Simulation summary

cubic indium(III) oxide, N(O)–N(O) center, charge +3, spin 1/2, about C1 symmetry, nucleus: In with 4 O at 2.06 to 2.12 Å and 2 N at 2.34 to 2.40 Å, 2.4 Å from the atom with the most spin | r2SCAN on HSE06 geometries | C_Q(¹¹⁵In) 473 MHz | spin density integrated over the atom's Voronoi cell 0.009 electrons
adsorbate-free Co(0001), O atom (bonded to 3 Co of the surface) of adsorbed atomic O, at a coverage of 1.19/nm² | r2SCAN ΔSCF on r2SCAN+rVV10 geometries (remark: not checked against measurements) | XPS chemical shift of O 1s vs. O bonded to 2 H in H2O(g) (adsorbate-free surface work function added) -5.68 eV | oxygen 1s chemical shift (initial-state part, relative to oxygen bonded to 2 H in H2O vapour, after adding the work function of the surface without adsorbates) 0.73 eV | relaxation contribution to the O 1s chemical shift relative to O bonded to 2 H in the free H2O molecule, after addition of the adsorbate-free substrate's work function -6.41 eV
beta-gallium(III) oxide (No. 12), point defect Te(O), O site, CN = 3 (Ga), d_avg = 1.91 Å, M = 1 μB (q = +3), 0 μB (q = +2) | HSE06 (remark: one charge is never the lowest (negative U); the host also self-traps holes; such energies were too low in their lab check) | vertical photoluminescence energy for hole capture at charge +2 0.45 eV | vertical optical transition energy for hole ionization at q = +3 2.65 eV
ε-NiIn, structure optimized with r2SCAN | LAK + Boltzmann transport with a constant mean free path (remark: the same calculation in r2SCAN missed its lab check; so anisotropic that a polycrystal's value can lie far from the mean) | ordinary Hall effect (OHE) coefficient in a weak a-axis magnetic field at 295 K (negative for electrons) 1.43 ×10⁻¹⁰ m³/C | ordinary Hall coefficient R_0 in the low-field limit (T = 295 K, H ∥ c, negative for electrons) -19.1 ×10⁻¹⁰ m³/C | orientationally averaged weak-field ordinary Hall coefficient at 295 K -5.40 ×10⁻¹⁰ m³/C
hydroxylated m-ZrO2(-111), bridging OH coverage 4.5 nm⁻², inhibitor layer of butanal (bound by butanal + H* → C4H9O*), 1.33 nm² slab cell, inhibitor loading 0.8 molecules/nm² | r2SCAN+rVV10 | energy of the highest occupied electronic state of the slab with respect to the vacuum level -6.25 eV | slab CBM position on the absolute (vacuum) energy scale -1.98 eV
CH3CH–MoSi2(110) adsorption system (tetragonal substrate, molybdenum/silicon surface termination) | r2SCAN+rVV10//rev-vdW-DF2 (remark: the same calculation in rev-vdW-DF2 missed its lab check) | formation energy w.r.t. CH4(g) + H2(g) 1.29 eV
the gas-phase dissociation ZrCl2(NMe2)⁺ → ZrCl2⁺ + NMe2 | ωB97M-V//ωB97X-D3(BJ) (remark: not checked against measurements) | dissociation energy at 0 K 4.47 eV
amorphous InGaZnO4 with 6.9 OH per nm², reaction O-H* + Ru(tmm)(CO)3 → O-Ru(CO)3(tmm·H)* (Ru(tmm)(CO)3 = tricarbonyl(trimethylenemethane)ruthenium) at a full inhibitor layer of butanethiol (bound by BuSH + OH* → C4H9S* + H2O; 5.2 per nm²), 1.16 nm² cell, gas at 10 Pa | transition-state theory on r2SCAN+rVV10 (remark: not checked against measurements; from a constrained structure, not a true saddle; one patch of a glass that a learned potential made; the final products' energy is unknown; the slab has a lower form; with estimated vibrations) | log10 of the net rate per site in s⁻¹ at 150 °C, for this reaction in the absence of competing ones -54.8 | log10 of the net rate per site in s⁻¹ at 250 °C, for this reaction in the absence of competing ones -44.5 | log10 of the net rate per site in s⁻¹ at 350 °C, for this reaction in the absence of competing ones -37.5
non-crystalline Al2O3 with 7.2 surface OH groups per square nanometer, reaction Mo(NMe2)4 → Mo(NMe2)3* + NMe2* (with one of the surface's OH pulled off it and onto the Mo in the product's settled form, so that the unit has no bond to the surface; Mo(NMe2)4 = tetrakis(dimethylamido)molybdenum), surface cell area 1.11 nm² | r2SCAN+rVV10 (remark: this method missed its lab check on barriers; a higher saddle may lie on the way; a lower, reacted state exists; a structure isn't fully relaxed; crowded by its periodic images; one patch of a glass that a learned potential made; other bonds change too; the slab has a lower form) | reaction barrier from the adsorbed state 1.48 eV
β-Si3N4(0001) with 6.0 NH2 and 6.0 NH per nm², N atom (in C10H24MoN3; bonded to C and Mo; one of 2 alike) of the adsorbed product of the step N-H* + Mo(NtBu)2(NMe2)2 → N-Mo(NtBu)2(NMe2)* + HNMe2, coverage 0.67 per nm² | HSE06 ΔSCF on r2SCAN+rVV10 geometries (remark: not checked against measurements; the product may have lower forms) | core-level N 1s binding-energy shift (relative to N bonded to C and Mo in gaseous Mo(NtBu)2(NMe2)2) -0.79 eV
product complex for the gas-phase ligand-exchange reaction IrF6 + BCl3 → IrClF5 + BCl2F, spin quartet | ωB97X-D3(BJ) | r(B–F) for the bond made in the reaction 1.33 Å | B–F Mayer BO (bond made in the reaction) 1.26
layer of atomic O on the Cu(111) surface, 5.9 O atoms per nm² | rev-vdW-DF2 (remark: this method missed its lab check on pure metals) | mean adsorption energy per O atom (O taken from gaseous H2O minus H2, negative if exothermic) 0.73 eV
clean ruthenium (0001) surface, reaction [C4H9N]H* + Hf(NMe2)4 → [C4H9N]Hf(NMe2)3* + HNMe2 (Hf(NMe2)4 = tetrakis(dimethylamido)hafnium) at a full inhibitor layer of butylamine (bound by BuNH2 → C4H10N* + ½ H2; 2.5 per nm²), surface cell area 1.57 nm² | optB88-vdW//r2SCAN+rVV10 (remark: not checked against measurements; an unconfirmed saddle) | E_TS relative to the separated reactants -0.08 eV | reaction barrier from the adsorbed state 1.14 eV
the reaction MoO2(C2H5)Cl* → MoO2Cl* + C2H5* on Mo(110) | harmonic transition-state theory on rev-vdW-DF2 (remark: this method missed its lab check on barriers; the barrier may be too low, as DFT didn't follow the whole path; an earlier saddle may be higher) | log10 of the forward rate constant in s⁻¹ at 200 °C 8.8 | log10 of the forward rate constant in s⁻¹ at 300 °C 9.5 | log10 of the forward rate constant in s⁻¹ at 400 °C 10.0 | log₁₀(k_−1/s⁻¹), reverse step, per site with θ = 1 for each reacting adsorbate, T = 300 °C 6.5
gas-phase dissociation RhMe(CO)4 → RhMe(CO)3 + CO | ωB97M-V//ωB97X-D3(BJ) (remark: not checked against measurements) | bond strength (BDE, 0 K) 0.45 eV
elementary step CH2CO* + * → CH2* + CO* on Si-terminated CoSi2(111) | r2SCAN+rVV10//rev-vdW-DF2 (remark: not checked against measurements) | energy of reaction with all species adsorbed separately -0.18 eV
outward diffusion of N at the Rh(111) surface, the most weakly bound atom of an adsorbed layer of 10.6 N atoms/nm² (6 per cell), with the others left on the surface, from its most stable site 2.15 to 4.3 Å deep to that up to 2.15 Å deep | rev-vdW-DF2 + harmonic transition-state theory (remark: not checked against measurements) | log₁₀ rate constant (s⁻¹) at 200 °C 0.4 | log₁₀ rate constant (s⁻¹) at 300 °C 2.6 | log₁₀ rate constant (s⁻¹) at 400 °C 4.1
Si-O bond breaking by HF2⁻(aq) in SiO2 modeled as a Si(OH)F2-OSiH3 cluster, no further explicit waters, etchant at 1 mol/L, associative path | ωB97M-V/C-PCM//B3LYP-D4 (remark: this method missed its lab check; with so few waters the separated reactants lie too high, so the etchant seems too reactive) | G(reactant complex) − G(separated reactants) at 25 °C -4.6 kJ mol⁻¹ | G_rel of the 1st TS (forming Si–F bond, 25 °C, zero at separated reactants) 5.3 kJ mol⁻¹ | relative Gibbs energy of the intermediate adduct (25 °C, separated reactants taken as zero) -23.1 kJ mol⁻¹ | ΔG(separated reactants → TS2) for Si–O bond cleavage with transfer of hydrogen at 25 °C 24.4 kJ mol⁻¹ | Gibbs free energy change from the separated reactants to the product complex at 25 °C -34.6 kJ mol⁻¹
amorphous In-Ga-Zn oxide (In:Ga:Zn = 10:1:1), In atom (bonded to 6 O at 2.07 to 2.58 Å), defect-free, quenched sample 3 | r2SCAN (remark: such values missed their lab check, which had only other elements; a learned potential made the glass) | ¹¹⁵In quadrupolar coupling constant C_Q 187 MHz | quadrupolar asymmetry parameter η_Q 0.73
Si(001)-2×1 with all other surface sites capped by H, band of the Ge-Si stretch of SiH3 bonded to Ge (2 modes per cell) at the reacting site after the step Si2H6(g) → SiH3* + SiH3* (at neighbouring atoms of two dimers in one row (bare Ge and bare Ge)), 2.4 nm² surface cell | PBEsol (remark: the product may have lower forms) | intensity-weighted harmonic frequency ΣI_iω_i/ΣI_i 341 1/cm
gaseous SbOF2⁻, singlet, anion of: difluorooxoantimony | ωB97X-D3(BJ) | charge on the Sb atom from Hirshfeld population analysis (HPA) 0.31 e | charge on the O atom from Hirshfeld population analysis (HPA) -0.60 e | Hirshfeld atomic charge of each F -0.35 e
zinc-blende gallium(III) phosphide, point defect Ta(Ga) | HSE06 | d_NN(Ta–P) at q = -1 2.40 Å | off-center displacement of Ta (charge state -1) 0.09 Å
aqueous oxidation of the Si-H bond of Si(OSiH3)2(SiH3)-H (a cluster model of silicon's native oxide) by H2O2, stepwise oxidation mechanism, 3 additional explicit waters, etchant concentration 1 mol/L | LC-ωPBE-D3(BJ)/SMD//B3LYP-D4 (remark: this method missed its lab check) | G(reactant complex) − G(separated reactants) at 25 °C 36.7 kJ mol⁻¹ | relative Gibbs energy of the intermediate adduct (25 °C, separated reactants taken as zero) 80.7 kJ mol⁻¹ | ΔG(25 °C) for separated reactants → TS2 (Si–H and O–O cleavage with H–O formation and H transfer) 132.3 kJ mol⁻¹ | Gibbs free energy change from the separated reactants to the product complex at 25 °C -434.4 kJ mol⁻¹
gaseous WCl(NH2), name: amidochlorotungsten | ωB97M-V//ωB97X-D3(BJ) (remark: a ground state's spin is unsure) | ground-state multiplicity 5